DFT results

PrCoGe (space group P4/nmm)
functional: r2SCAN
Pr 5d orbital occupancy per atom: 2.3
centre of gravity of the occupied Pr 5d states with respect to the Fermi energy: -2.05 eV
Co 3d orbital occupancy per atom: 7.8
centre of gravity of the occupied Co 3d states with respect to the Fermi energy: -2.09 eV
Ge 4s orbital occupancy per atom: 1.4
centre of gravity of the occupied Ge 4s states with respect to the Fermi energy: -8.84 eV

RbCuNpSe3 (space group Cmcm)
functional: r2SCAN+rVV10
energy above the convex hull: 0.0 meV per atom
atomization energy per atom: 4.36 eV per atom
mass per unit volume: 6.36 g/cm³
formation energy per atom including spin-orbit coupling: -1.359 eV per atom

PtP2S6 (space group R3)
functional: r2SCAN+rVV10
⟨q_Bader⟩(Pt): 0.53 e
⟨q_Bader⟩(P): 1.24 e
⟨q_Bader⟩(S): -0.50 e

Sc5Rh3 (space group P63/mcm)
functional: r2SCAN
reflectivity for light of wavelength 450 nm: 51 %
reflectivity for light of wavelength 550 nm: 47 %
reflectivity for light of wavelength 633 nm: 53 %
reflectivity for light of wavelength 650 nm: 54 %

SrCuAs2O7 (space group P21/c)
functional: r2SCAN shifted to the HSE06 gap
index of refraction at 589 nm approximately perpendicular to the bc-plane: 1.73
refractive index along the b axis at 589 nm: 1.75
RI at 589 nm (5° from the c axis): 1.76

Pd3AuSn2Sb6 (space group R-3)
functional: r2SCAN
electronic density of states N(EF) with SO coupling: 0.53 per eV per atom

Cs3Ca2NpS6 (space group C2/m), 237Np Mössbauer spectrum
functional: r2SCAN+rVV10
Np IS vs. NpAl2: -20 mm/s

VCo6Si (space group P4/mmm)
functional: r2SCAN+SOC
magnetocrystalline anisotropy constant: 0.19 MJ/m³
magnetocrystalline anisotropy energy: 0.015 meV per magnetic atom
anisotropy field Ba: 0.55 T
hardness parameter κ: 0.56
upper bound on (BH)_max: 153 kJ/m³
spin-only saturation magnetization μ₀M_s: 0.88 T